free pair of neutral krypton and xenon atoms, lowest potential curve found, separated-atom asymptote set to zero by scalar-relativistic CCSD(T) (remark: the same calculation in r2SCAN missed its lab check on noble gases' repulsion below 80 eV) → interatomic potential at 0.35 Å 7735.5 eV, interatomic potential at 0.4 Å 5339.9 eV, interatomic potential at 0.7 Å 988.2 eV, interatomic potential at 0.8 Å 605.2 eV, interatomic potential at 0.9 Å 387.4 eV, interatomic potential at 1 Å 260.3 eV
α-quartz silicon dioxide, K interstitial, total spin moment of 1 μB in the 0 charge state and 0 μB in the -1 charge state, with a metastable structure in the -1 charge state by DD-r2SCAN (remark: one charge is never the lowest (negative U); such values missed their lab check) → relaxation energy in charge state 0, from the equilibrium geometry of charge state -1 2.01 eV, electron–phonon coupling strength (Huang–Rhys factor) in charge state 0, from the geometry of charge state -1 57, effective phonon energy ħΩ in charge state 0, along the 0/-1 configuration coordinate 31 meV, relaxation energy in charge state -1, from the equilibrium geometry of charge state 0 1.66 eV, electron–phonon coupling strength (Huang–Rhys factor) in charge state -1, from the geometry of charge state 0 50, effective phonon energy ħΩ in charge state -1, along the 0/-1 configuration coordinate 28 meV
Ga-doped zinc-blende AlN (50% of cations replaced), σ = 0, single SQS configuration, Al24Ga24N48 by HSE06 on r2SCAN+rVV10 geometries (remark: not checked against measurements) → energy relative to the wurtzite-type (B4) structure 29.0 meV per formula unit
perovskite SrTiO3 with 1 Hf for Ti in 4 formula units, (001) film at +1% biaxial strain, space group P1, pseudocubic axes a ≤ b, single domain at 0 K and fixed strain by LDA (remark: the same calculation in r2SCAN+rVV10 missed its lab check; for one orientation of the dopants; the cell is polar, so this may be a frozen ferroelectric's response; omits the quantum motion that keeps real SrTiO3 non-polar) → orientationally averaged static dielectric constant 71.4, static εr perpendicular to the film surface 68.7, static dielectric tensor component εaa 69.0, static dielectric tensor component εbb 76.3, total (ionic + electronic) dielectric constant in the c direction 68.7
Ti on W's site beside O on Se's site in free-standing monolayer 2H-WSe2 by HSE06 (remark: such sites, shapes and spins missed their lab check) → shortest O–Ti interatomic distance at charge 0 1.97 Å, net atomic charge of O from Bader analysis, charge state 0 -1.20 e, total spin magnetization for charge state -1 1 μB, shortest Ti–O interatomic distance at charge -1 1.97 Å, net atomic charge of Ti from Bader analysis, charge state -1 1.69 e, shortest O–Ti interatomic distance at charge -1 1.97 Å
gaseous B(SiH3)3, name: tris(silyl)borane by B2GP-PLYP-D3(BJ)//ωB97X-D3(BJ) (remark: not checked against measurements) → ionization energy without geometry relaxation 9.86 eV, ionization energy (adiabatic, cation rearranged) 8.62 eV, vertical electron affinity (VEA) 1.48 eV, electron affinity (adiabatic) 1.88 eV, VDE of the anion 2.22 eV
the first intermediate in the aqueous cleavage of the Si-N bond of Si(NH2)3-NHSiH3 (a cluster model of silicon nitride) by HF with H3PO4, 3 further explicit waters, etchant at 1 mol/L, its parts already together, associative path; at this point: adduct by B3LYP-D4/C-PCM → internuclear distance of the scissile Si–N bond to the leaving group 1.716 Å, Si–F bond distance (new bond) 1.706 Å, ∠(new ligand–central atom–leaving group) 92 degrees
amorphous indium zinc oxide with an atomic In:Zn ratio of 2:1, Zn atom (with a share of the trapped electrons; neighbours O at 1.90, 1.94 and 2.19 Å; nearest metal In at 2.72 Å; 1.76 Å from the defect) at an O vacancy holding one H (charge -1; as H on metal; the missing O was bonded to 3 In and 1 Zn; nearest metals Zn at 1.8 Å, In at 1.8 Å, In at 2.2 Å, Zn at 2.9 Å and In at 3.2 Å) by LAK ΔSCF on r2SCAN geometries (remark: not checked against measurements; a learned potential made the glass; it may ionize in a larger cell; metals trap two of the electrons, and in HSE06 such forms are almost never as stable as charge +1; without the cell's charged background, about 0.2 eV higher per unit of positive charge) → Zn 2p XPS binding energy shift vs. the mean over Zn atoms in the defect-free film -0.07 eV
MgCl2(10-14), reaction Mg* + PMe3(g) → Mg(PMe3)* at a top Mg atom (originally bonded to 5 Cl), 1.56 nm² cell by rev-vdW-DF2//r2SCAN+rVV10 (remark: not checked against measurements) → reaction energy of ligand uptake -1.01 eV
clean ruthenium (0001) surface, ordered monolayer of the thiol C4H10S (R-SH → RS* + ½ H2, R = butyl) by optB88-vdW on rev-vdW-DF2 geometries (remark: not checked against measurements; a small difference, which magnifies errors) → grafting energy per additional molecule between grafting densities of 3.97 and 4.54 nm⁻² (negative = favourable) -1.9 eV, grafting energy per additional molecule between grafting densities of 4.54 and 5.29 nm⁻² (negative = favourable) -2.5 eV
[BF(OH)3]⁻(aq), tetrahedral configuration, multiplicity 1 by ωB97M-V/SMD//B3LYP-D4 with no outer waters → highest occupied molecular orbital (HOMO) energy -10.559 eV, lowest unoccupied MO energy (orbital may be spatially diffuse) 0.783 eV, ΔE_solv (continuum model) -301.4 kJ mol⁻¹, electric dipole moment with respect to the center of mass 1.63 D
gas-phase reaction WO2HCl → WO2 + HCl by ωB97M-V//PBE0-D3(BJ) (remark: not checked against measurements; spin-contaminated) → reaction enthalpy at 298 K 368.2 kJ mol⁻¹, Gibbs free energy of reaction at 298 K and 1 bar 327 kJ mol⁻¹, Gibbs free energy of reaction at 500 K and 1 bar 299 kJ mol⁻¹, Gibbs free energy of reaction at 700 K and 1 bar 271 kJ mol⁻¹
extra Cu in BPSG doped at 3 B and 2 P per 14 Si, q = 0, average of the lowest-energy sites of the cells by PBEsol on r2SCAN geometries (remark: not checked against measurements; the glass is a bond-switching model) → solution energy with bulk copper as the reference state 2.97 eV, insertion energy relative to an isolated Cu atom -1.10 eV
beta-silicon nitride, As-for-N substitution, charge 0, on the N site with 3 Si at 1.73 to 1.74 Å, atom: N with 3 Si at 1.75 to 1.76 Å, 4.8 Å from the defect by r2SCAN ΔSCF (remark: such values missed their lab check) → N 1s core-level shift relative to the same site in the perfect crystal 0.23 eV, N 1s BE shift referenced to the mean over N sites in the pristine host 0.33 eV, N 1s initial-state CLS vs. the equivalent site in defect-free bulk 0.34 eV, final-state relaxation contribution to the N 1s BE shift from the perfect-lattice value at the same site -0.11 eV
gaseous ReO(NH2)⁺, quartet, cation of: amidooxorhenium by ωB97M-V//ωB97X-D3(BJ) → electronic energy of the S = 1/2 state relative to the S = 3/2 state 0.36 eV
As substituting for Si at the (131) twin boundary in C54 TiSi2, one solute atom per 0.73 nm², with a the shortest axis and c the longest by RPBE (remark: not checked against measurements) → free-surface minus interface segregation energy per solute atom (Rice-Wang, negative = embrittling), with the most stable site on either fracture surface -0.77 eV
the reaction CH3* → CH2* + H* on Ir(111) by harmonic transition-state theory on r2SCAN+rVV10//rev-vdW-DF2 (remark: the same calculation in rev-vdW-DF2 missed its lab check on barriers) → log10 of the rate constant of the forward reaction in s⁻¹ at 200 °C 10.5, log10 of the rate constant of the forward reaction in s⁻¹ at 300 °C 10.7, log10 of the rate constant of the forward reaction in s⁻¹ at 400 °C 10.9, log10 of the backward rate constant in site⁻¹ s⁻¹ at 300 °C and unit coverages 9.1
amorphous InGaZnO4 quenched at 3 K/ps, In atom (bonded to 6 O; 3.47 Å from the defect) at interstitial H (charge -1; as H on metal; nearest metals Zn at 1.6 Å, Zn at 1.7 Å, Ga at 2.7 Å, In at 2.9 Å and In at 3.3 Å) by LAK on r2SCAN geometries (remark: such values missed their lab check, which had only other elements; a learned potential made the glass; usually not the lowest form at this charge) → quadrupole coupling constant C_Q of ¹¹⁵In -278 MHz
amorphous In-Ga-Zn-O (In:Ga:Zn = 4:1:1), O atom (neighbours In at 2.06 Å (which has 5 O), In at 2.07 Å (6 O), In at 2.12 Å (5 O), Zn at 2.48 Å (5 O)), defect-free quenched configuration #4, spectral broadening 1 eV, measured ZnO peak used as the energy calibration standard by LAK with a full core hole on r2SCAN geometries (remark: such values missed their lab check; a learned potential made the glass) → O K-edge absorption onset at a cross section of 0.25 Mb 531.33 eV, spectral centroid Ec of the oxygen K-edge absorption in the range 528 to 548 eV 538.24 eV, oxygen K-edge absorption peak energy (1st of 3 peaks) 532.9 eV, position of the 2nd of 3 oxygen K-edge absorption peaks 537.9 eV, O K-edge absorption peak energy (3rd of 3 peaks) 540.2 eV
calcium- and silicon-codoped wurtzite AlN, with 8.33% and 8.33% of cation sites occupied, respectively, (0001) layer biaxially strained by -3%, one Al40Ca4Si4N48 quasirandom cell, no configurational averaging by r2SCAN+rVV10 (remark: this method missed its lab check) → kt² 2.6 %
tungsten (W) [Im-3m, No. 229], vacancy-trapped fluorine, F coordinated by 5 W by r2SCAN (remark: rough, from a coarse k-mesh) → relaxation volume -2.3 Å^3
SiBr4 adsorption complex on Si0.5Ge0.5(100)-(2x1) at an hydrogen coverage of one atom per dimer atom, adsorbed as the whole molecule, 0.82 per square nanometre by r2SCAN+rVV10 (remark: one random arrangement of the alloy) → shortest nonbonded Br···H distance between adsorbate Br and surface H 3.06 Å, largest change in d(Br–Si) from the free to the adsorbed molecule 0.005 Å
gallium(III) arsenide (GaAs) [F-43m, No. 216], one-dimensional strain normal to (100), laterally clamped by r2SCAN (remark: on a k-mesh that may miss the band edges) → calculated band-gap energy at 0% tensile elongation 0.91 eV, calculated band-gap energy at 1.2% tensile elongation 0.79 eV, calculated band-gap energy at 3% tensile elongation 0.61 eV, calculated band-gap energy at 6% tensile elongation 0.30 eV, calculated band-gap energy at 9% tensile elongation 0.00 eV, calculated band-gap energy at 12% tensile elongation 0.00 eV
polar orthorhombic (Pca21) HfO2 with Ba on 3.12% of the cation sites and compensating vacancies on 1.56% of the O sites, single-domain (111) epitaxial film at +1% in-plane biaxial strain, single Hf31BaO63 SQS, 1 ∥ long axis, 3 ∥ polarization defined relative to the fluorite phase by PBEsol (remark: not checked against measurements) → elastic constant C44 85 GPa, elastic constant C55 77 GPa, elastic constant C66 112 GPa